Calculated properties

[rev-vdW-DF2] reaction Ru(C2H5)Cp(CO)2* → RuCp(CO)2* + C2H5* on Ru(0001) precovered with 10.1 O per nm², in-plane cell area 1.59 nm² (remark: this method missed its lab check on clean surfaces' barriers; it binds differently on the clean surface): transition-state energy relative to that on the clean surface, both referenced to the gas phase = 2.06 eV
[r2SCAN+rVV10//rev-vdW-DF2] reaction Cu(acac)2* → Cu(acac)* + acac* on Al-terminated θ-CuAl2(001) precovered with 1.6 acac per nm², 1.83 nm² cell, acac: acetylacetonate (remark: the same calculation in rev-vdW-DF2 missed its lab check on clean surfaces' barriers; the barrier may be far too high, as the path may not begin at the reactant's lowest pose; the saddle has no imaginary mode on a rigid slab; the surface itself rearranges; the clean surface's value is doubtful; it binds differently on the clean surface): transition-state energy relative to that on the clean surface, both referenced to the gas phase = 0.58 eV
[rev-vdW-DF2] step HCOOH* + Cl* → HCOO* + HCl* on Mo(110) with a preadsorbed Cl coverage of 8.0 nm⁻², in-plane cell area 1.12 nm² (remark: this method missed its lab check on clean surfaces' barriers; the barrier may be far too high, as the path may not begin at the reactant's lowest pose; the layer rearranges into a higher form than its reference, and a lower one may exist; it binds differently on the clean surface): transition-state energy relative to that on the clean surface, both referenced to the gas phase = 2.17 eV
[r2SCAN+rVV10//rev-vdW-DF2] reaction Ir(MeCp)(chd)* + O* → Ir(cyclo[C(CH2)CHCHCHCH])(chd)* + OH* on Ir(111) precovered with 5.0 O per nm², 1.61 nm² cell, chd: 1,3-cyclohexadiene (remark: the same calculation in rev-vdW-DF2 missed its lab check on clean surfaces' barriers; the clean surface's cell may differ in width): transition-state energy relative to that on the clean surface, both referenced to the gas phase = 0.28 eV
[r2SCAN+rVV10//rev-vdW-DF2] dissociation of adsorbed SiH₂Cl₂ into adsorbed SiHCl₂ and H on Ni/Si-terminated NiSi(111) at a preadsorbed Si coverage of 2.6 nm⁻², in-plane cell area 1.16 nm² (remark: the same calculation in rev-vdW-DF2 missed its lab check on clean surfaces' barriers; it binds differently on the clean surface): transition-state energy relative to that on the clean surface, both referenced to the gas phase = 0.16 eV
[optB88-vdW//rev-vdW-DF2] C₂H₂(ads) → 2 CH(ads) on Rh(111) with 4.0 preadsorbed N atoms per nm², in-plane cell area 1.01 nm² (remark: the same calculation in rev-vdW-DF2 missed its lab check on clean surfaces' barriers; the saddle has no imaginary mode on a rigid slab; DFT didn't follow the whole path; the clean surface's value is doubtful): transition-state energy relative to that on the clean surface, both referenced to the gas phase = 0.28 eV
[r2SCAN+rVV10//rev-vdW-DF2] the reaction SiCH3* → CH3* + Si* on Co/Si-terminated CoSi(100) precovered with 7.7 O per nm², 1.17 nm² cell (remark: the same calculation in rev-vdW-DF2 missed its lab check on clean surfaces' barriers; the layer has a lower arrangement that the search missed; the surface itself rearranges; the energy of spin polarization is rev-vdW-DF2's; counts from the reactant's rearranged layer; the slab's lower magnetic state isn't used): transition-state energy relative to that on the clean surface, both referenced to the gas phase = 0.23 eV
[optB88-vdW//rev-vdW-DF2] decomposition of adsorbed MoO₂ to adsorbed MoO and adsorbed O on silicon-terminated tetragonal MoSi₂(112) with 12.1 preadsorbed oxygen atoms per square nanometer, in-plane cell area 1.24 nm² (remark: the same calculation in rev-vdW-DF2 missed its lab check on clean surfaces' barriers; the layer has a lower arrangement that the search missed; the surface itself rearranges; the layer rearranges into a higher form than its reference, and a lower one may exist; may include a further rebuilding of the surface; the clean surface was searched harder than the layer): transition-state energy relative to that on the clean surface, both referenced to the gas phase = 1.69 eV
[RPBE//rev-vdW-DF2] reaction CoCp(CO)2* → Co(cyclo[CCHCHCHCH])(CO)2* + H* on Si-terminated CoSi2(111) precovered with 16.1 Si per nm², in-plane cell area 1.49 nm² (remark: the barrier may be too high, as the path starts above the reactants' lowest state; the barrier may be too low, as DFT didn't follow the whole path; it binds differently on the clean surface): transition-state energy relative to that on the clean surface, both referenced to the gas phase = 0.26 eV
[RPBE//rev-vdW-DF2] reaction H2* → 2 H* on Al/Sc-terminated Al3Sc(111) precovered with 13.8 N per nm², in-plane cell area 1.16 nm² (remark: the surface itself rearranges; counts from the reactant's rearranged layer; the layer is metastable; it binds differently on the clean surface): transition-state energy relative to that on the clean surface, both referenced to the gas phase = 0.56 eV
[optB88-vdW//rev-vdW-DF2] I loss from TiI₄* to give TiI₃* and I* on the Si-terminated (111) facet of C54-type TiSi₂ already carrying 8.8 Si adatoms per nm², in-plane cell area 1.36 nm² (remark: the same calculation in rev-vdW-DF2 missed its lab check on clean surfaces' barriers; the clean surface's value is doubtful): transition-state energy relative to that on the clean surface, both referenced to the gas phase = 0.60 eV
[r2SCAN+rVV10//rev-vdW-DF2] reaction AlH3(N(CH3)3)* → AlH3* + N(CH3)3* on Al/Ni-terminated NiAl(110) precovered with 2.4 acac per nm², 1.64 nm² cell, acac: acetylacetonate (remark: the same calculation in rev-vdW-DF2 missed its lab check on clean surfaces' barriers; the clean surface's cell may differ in width; the clean surface's value is doubtful): transition-state energy relative to that on the clean surface, both referenced to the gas phase = -0.14 eV